Cu1 H9 K1 Tc1 (Amm2, orthorhombic) | r²SCAN | phonon frequency ω of the strongest Raman-active mode with ω > 50 cm⁻¹ 1153 cm-1 | Raman scattering efficiency of the strongest peak above 50 cm⁻¹ 3014.4 10⁻⁹ per cm and steradian | total Raman scattering efficiency above 50 cm⁻¹ (excluding LO modes) 5761.7 10⁻⁹ per cm and steradian | Raman peak area ratio A_strongest/A_total for non-LO modes above 50 cm⁻¹ 52 % | maximum zone-center phonon frequency without the nonanalytic correction 1993 cm-1
(C₂H₈N)₂(Br₂)Br₂ (C2/m, monoclinic) | r2SCAN+D4 | phonon frequency ω of the strongest Raman-active mode with ω > 50 cm⁻¹ 224 cm-1 | Raman scattering efficiency of the strongest peak above 50 cm⁻¹ 4066.7 10⁻⁹ per cm and steradian | total Raman scattering efficiency above 50 cm⁻¹ (excluding LO modes) 7404.5 10⁻⁹ per cm and steradian | area of the most intense Raman band as a percentage of the total spectral area 55 % | maximum zone-center phonon frequency without the nonanalytic correction 3163 cm-1
Rb₂CrO₄ (rubidium chromate) (C2/m, monoclinic) | r²SCAN | phonon frequency ω of the strongest Raman-active mode with ω > 50 cm⁻¹ 897 cm-1 | Raman scattering efficiency of the strongest peak above 50 cm⁻¹ 67.5 10⁻⁹ per cm and steradian | total Raman scattering efficiency above 50 cm⁻¹ (excluding LO modes) 365.6 10⁻⁹ per cm and steradian | Raman peak area ratio A_strongest/A_total for non-LO modes above 50 cm⁻¹ 18 % | maximum zone-center phonon frequency without the nonanalytic correction 931 cm-1
Nb₂O₅ (niobium(V) oxide) (C2/m, monoclinic) | r2SCAN+rVV10 (remark: with a line 98% as strong at 321 cm⁻¹) | phonon frequency ω of the strongest Raman-active mode with ω > 50 cm⁻¹ 795 cm-1
SrCa2SnS4 (P2/m) | r2SCAN+rVV10 | phonon frequency ω of the strongest Raman-active mode with ω > 50 cm⁻¹ 265 cm-1 | Raman scattering efficiency of the strongest peak above 50 cm⁻¹ 163.5 10⁻⁹ per cm and steradian | total Raman scattering efficiency above 50 cm⁻¹ (excluding LO modes) 593.8 10⁻⁹ per cm and steradian | Raman peak area ratio A_strongest/A_total for non-LO modes above 50 cm⁻¹ 28 % | maximum zone-center phonon frequency without the nonanalytic correction 265 cm-1